First-principles data

HSE06 on r2SCAN+rVV10 geometries predicts that zinc blende AlN with Nd on 16.7% of the cation sites (stress-free, one quasi-random Al40Nd8N48 cell) (remark: not checked against measurements) has an energy relative to the wurtzite-type (B4) structure of 71.4 meV per formula unit.

r2SCAN on HSE06 geometries predicts that Al on Si's site next to B on Si's site in diamond cubic Si in Fd-3m (charge -1, spin 1/2, about C3v symmetry, nucleus: Si with 4 Si at 2.36 to 2.37 Å, 6.44 Å from the atom with the most spin, mean of 3 alike) (remark: probably depends on the cell's size; the isotropic part lacks core polarization) has an isotropic ²⁹Si hyperfine parameter A_iso of -3.70 MHz and an axial spin-dipolar term b of the ²⁹Si A-tensor (A∥ = a_iso + 2b) of -1.84 MHz.

r2SCAN+rVV10 predicts that acetone adsorbed on amorphous SiO2 with 4.1 OH per nm² (coverage 0.69 per nm², intact) (remark: this method missed its lab check; one small patch, and a learned potential made the glass; the surface is metastable, as it has a lower form; at best metastable, as a reacted form is lower in r2SCAN+rVV10) has a ΔE_ads (negative means binding) of -1.17 eV.

r2SCAN+rVV10 gives the reaction O-H* + WF6 → O-WF5* + HF at a full inhibitor layer of bis(dimethylamino)dimethylsilane (bound by SiMe2(NMe2)2 + H* → SiC4H12N* + C2H7N; 1.8 per nm²) on a-Al₂O₃ (7.2 OH/nm²) (A = 1.11 nm² per cell) (remark: not checked against measurements; one patch of a glass that a learned potential made; the slab has a lower form; the top may be a constrained point on the way into the layer) an energy of the transition state with respect to the separated reactants of 0.03 eV and a shift of the transition-state energy by the inhibitor, inhibited less uninhibited surface, each at its best site of 0.75 eV.

DFT-LDA predicts that wurtzite-type AlN with zinc substituted on 12.5% and titanium on 12.5% of the cation sites (cell and ions relaxed to zero stress, single Al₃₆Zn₆Ti₆N₄₈ SQS cell) (remark: the same calculation in HSE06 missed its lab check) has a theoretical band gap (counting any defect levels) of 1.2 eV.

r2SCAN+rVV10 predicts that wurtzite-type AlN with magnesium substituted on 16.7% and hafnium on 16.7% of the cation sites ((0001) film, +3% epitaxial strain, one Al₃₂Mg₈Hf₈N₄₈ SQS supercell) has a mean net Bader charge of Al of 2.49 e, a mean net Bader charge of Mg of 1.70 e, a mean net Bader charge of Hf of 2.35 e and a mean net Bader charge of N of -2.34 e.

PBEsol ΔSCF on r2SCAN+rVV10 geometries predicts that a Cl atom (bonded to 3 Rh of the surface) of reacted SiMe2Cl2 (split into C2H6ClSi (on Rh) and Cl (on Rh)) on clean (111) surface of rhodium (coverage 1.01 × 10¹⁴ cm⁻²) (remark: not checked against measurements; other products may be lower) has a core-level Cl 2p3/2 binding-energy shift (relative to Cl bonded to Si in gaseous SiMe2Cl2, after adding the adsorbate-free surface's work function) of -1.75 eV.

r2SCAN+rVV10 gives HCl adsorbate on the clean (110) surface of molybdenum (coverage 0.89 × 10¹⁴ cm⁻², molecular state) (remark: this method missed its lab check; at best metastable, as a reacted form is lower in r2SCAN+rVV10) a ΔE_ads (negative means binding) of -0.43 eV.

binary-encounter-Bethe (BEB) theory on Hartree-Fock orbitals with an ωB97M-V threshold predicts that gaseous Al(OH)3 (name: trihydroxoaluminium) (remark: not checked against measurements) has an electron-impact TICS at 100 eV of 7.71 Å², an electron-impact TICS at 200 eV of 6.56 Å², an electron-impact TICS at 500 eV of 4.06 Å² and an electron-impact TICS at 1000 eV of 2.51 Å².

a collision-limit estimate on ωB97M-V//PBE0-D3(BJ) predicts that the gas-phase reaction GaCl2(Me-amd) → GaCl(Me-amd) + Cl (Me-amd: N,N'-dimethylacetamidinato) (remark: not checked against measurements) has a log₁₀ of the upper-bound high-pressure-limit rate coefficient in s⁻¹ at 200 °C of -31.6, a log₁₀ of the upper-bound high-pressure-limit rate coefficient in s⁻¹ at 300 °C of -23.1 and a log₁₀ of the upper-bound high-pressure-limit rate coefficient in s⁻¹ at 400 °C of -17.1.

PBE0-D3(BJ)//ωB97X-D3(BJ) predicts that gaseous ReOCl2 (name: dichlorooxorhenium) (remark: not checked against measurements; a ground state's spin is unsure) has an adiabatic IP of 8.95 eV.

LAK with a full core hole on r2SCAN geometries gives an O atom (neighbours Ga at 1.78 Å (which has 4 O), Ga at 1.85 Å (4 O), In at 2.16 Å (6 O); 2.92 Å from the defect) at an O vacancy (charge +2; the missing O was bonded to 1 In and 2 Ga; nearest metals Ga at 2.6 Å, In at 2.7 Å, Ga at 2.8 Å, Zn at 3.3 Å and Ga at 3.3 Å) in amorphous In-Ga-Zn oxide (In:Ga:Zn = 2:1:2) (1 eV broadening, energy scale calibrated to ZnO's measured peak) (remark: not checked against measurements; a learned potential made the glass) a peak absorption cross section at the oxygen K edge (1st peak out of 2) of 0.80 Mb and an oxygen K-edge photoabsorption cross section at peak 2 of 2 of 0.98 Mb.